compound & symmetry & system & method & EA [eV] \\
\hline
Pb2CdSTe2 & P-3m1 & (11-20) surface, 6.5 Å film & r2SCAN & 4.00 \\
16H polytype of cadmium iodide & #186 & 2D sheet, 2-layer slab & HLE16 & 4.77 \\
In₂Ga₂N₃As(11-20) slab & #156 & slab thickness = 7.1 Å & HSE06 & 4.29 \\
YAgS2 & P3m1 & (11-20) surface, 6.0 Å film & PBEsol & 3.36 \\
Cs₂CaF₄(001) slab & #139 & slab thickness = 22.1 Å & HSEsol & 0.43 \\
MgY2Te4 & C2/m & (010) surface, 10.6 Å film & SCAN+rVV10 & 3.82 \\
CuBSSe(010) slab & #9 & slab thickness = 14.4 Å & r2SCAN & 3.88 \\
AgCuIn₂Se₄(100) slab & #121 & slab thickness = 11.8 Å & PBEsol & 5.20 \\